Langmuir–Hinshelwood step CuCl(ad) + Al(N(CH3)2)3(ad) → Cu(ad) + Al(N(CH3)2)3Cl(ad) on Al-terminated θ-CuAl2(001) by harmonic transition-state theory on rev-vdW-DF2 (remark: this method missed its lab check on barriers; the surface itself rearranges) → log10 of the forward rate constant in s⁻¹ at 200 °C, per site at unit coverages 3.1, log10 of the forward rate constant in s⁻¹ at 300 °C, per site at unit coverages 4.6, log10 of the forward rate constant in s⁻¹ at 400 °C, per site at unit coverages 5.7, log10 of the site-normalized backward rate constant in s⁻¹ at unit coverages, 300 °C 4.1
H loss from CH2OH* to give HCHO* and H* on Si-terminated C49-TiSi2(021) (a axis shortest, b axis longest) by rev-vdW-DF2 (remark: this method missed its lab check) → activation energy from the adsorbed reactant 0.70 eV
Cu2O(100) surface bearing 5.6 bridging OH groups per nm², representing the native oxide of copper, reaction O-H* + MoCl5 → O-MoCl4* + HCl at a full inhibitor layer of aniline (bound by aniline + OH* → C6H6N* + H2O; 4.2 per nm²), cell footprint 1.43 nm² by r2SCAN+rVV10 (remark: not checked against measurements) → transition-state energy relative to the separated reactants 1.27 eV, ΔE_TS = E_TS(with inhibitor) − E_TS(without inhibitor), best site on each surface 3.51 eV, reaction energy from the separated reactants to the adsorbed products -0.17 eV, reaction energy between isolated reactants and isolated products 0.13 eV
gas-phase reaction Mo(MeCp)(CO)(NO) + Si(NH2)4 → MoH(NHSi(NH2)3)(MeCp)(CO)(NO), second reactant: a molecular model of an amino group; surface modeled: silicon nitride by transition-state theory with Eckart tunneling on r2SCAN-D4//ωB97X-D3(BJ) (remark: not checked against measurements; the pair may be trapped as a complex) → log10 of the high-pressure-limit rate constant (cm³ molecule⁻¹ s⁻¹) at 100 °C -11.5, log10 of the high-pressure-limit rate constant (cm³ molecule⁻¹ s⁻¹) at 200 °C -12.3, log10 of the high-pressure-limit rate constant (cm³ molecule⁻¹ s⁻¹) at 300 °C -12.8, log10 of the high-pressure-limit rate constant (cm³ molecule⁻¹ s⁻¹) at 400 °C -13.1
surface reaction Pt(CH3)2(CO)2* → Pt(CH2)(CH3)(CO)2* + H* on the Si-terminated PtSi(011) surface (axes b < a < c) by harmonic transition-state theory on RPBE//rev-vdW-DF2 (remark: the barrier may be too low, as DFT didn't follow the whole path; it probably has a faster way to split) → log10 k_fwd (s⁻¹) at 200 °C 4.2, log10 k_fwd (s⁻¹) at 300 °C 5.6, log10 k_fwd (s⁻¹) at 400 °C 6.6, log10 of the site-normalized backward rate constant in s⁻¹ at unit coverages, 300 °C -1.5, base-10 logarithm of the reactive sticking coefficient at 300 °C -10.9
β-MoB by DFT-PBEsol (remark: not checked against measurements) → a-axis Drude plasma energy squared 37.8 eV², bb component of the squared intraband plasma frequency, (ħω_p,bb)² 45.7 eV², (ħω_p,c)² 56.7 eV²
WCl(NH2)⁻ + Cl dissociation channel of electron attachment to an isolated WCl2(NH2) molecule by ωB97M-V//ωB97X-D3(BJ) (remark: not checked against measurements) → thermochemical onset at 0 K 3.27 eV
wurtzite GaN (space group P63mc), Ta_{Ga} center, charge state +2 by DFT-r2SCAN → on-site force constant of Ta along the softest direction 35.9 eV/Å², intermediate principal value of the onsite force-constant tensor Φ_ii of the tantalum atom 40.2 eV/Å², Ta self-force constant along the stiffest principal axis 40.2 eV/Å²
6-atom Mo nanocluster on a single-layer 1T-SnS2 nanosheet, most stable 3D or vertical isomer by r2SCAN+rVV10 → r_min(Mo-Mo) within the cluster 2.41 angstrom, shortest bond length to surface S 2.29 angstrom, total Bader charge of the cluster 3.25 e, sum of the Hirshfeld spin moments of the cluster atoms 2.1 Bohr magnetons, cluster–support adhesion energy, E_adh (gas-phase cluster fixed in the adsorbed geometry as reference, positive for binding) 10.80 eV
MoF5_ads → MoF4_ads + F_ads on silicon-terminated tetragonal MoSi2(112) by optB88-vdW//rev-vdW-DF2 (remark: the same calculation in rev-vdW-DF2 missed its lab check; further bonds break past the saddle) → activation energy from the adsorbed reactant 0.16 eV, E_TS relative to the gas-phase reactant -2.71 eV
Hf2PbC (space group P63/mmc), (10-10) top surface, current in that plane and perpendicular to [-12-10], single crystal with fully diffuse surfaces by r2SCAN + a Boltzmann size-effect model (remark: not checked against measurements; its bulk resistivity comes from a calculation that missed its lab check) → 295 K resistivity of a square nanowire, 5 nm × 5 nm cross-section 129 micro-ohm cm, 295 K resistivity of a square nanowire, 10 nm × 10 nm cross-section 91.0 micro-ohm cm, 295 K resistivity of a square nanowire, 20 nm × 20 nm cross-section 71.2 micro-ohm cm
reaction Ni(CH2CHCH2)Cp(g) + 23 Al(CH3)2Cl(g) → NiAl3(s) + 17/2 AlCp(g) + 23/2 Al(CH3)Cl2(g) + 71/2 H2(g) by optB88-vdW//rev-vdW-DF2 (remark: this method missed its lab check, putting depositions too far uphill) → ΔE_elec of reaction 25.65 eV, reaction free energy at 200 °C with each gas at 1 bar 6.75 eV, reaction free energy at 300 °C with each gas at 1 bar 4.00 eV, reaction free energy at 400 °C with each gas at 1 bar 1.17 eV